DFT results

## a-InGaZnO4 model prepared by cooling at 270 K/ps, O atom (neighbours Ga at 1.84 Å (which has 4 O), Ga at 2.00 Å (4 O), In at 2.21 Å (5 O); 2.5 Å from the defect) at an O vacancy (charge +1; the missing O was bonded to 1 In and 2 Ga; nearest metals Ga at 1.5 Å, Ga at 1.7 Å, In at 2.4 Å, In at 3.4 Å and In at 3.7 Å)
HSE06 on r2SCAN geometries results
remark: not checked against measurements; a learned potential made the glass; this form is never the stable one in HSE06
A_iso(¹⁷O): -135 MHz
oxygen-17 principal hyperfine parameter A of smallest magnitude: -118 MHz
principal value of A(¹⁷O) with the second-largest magnitude: -119 MHz
¹⁷O hyperfine tensor eigenvalue of greatest magnitude: -166 MHz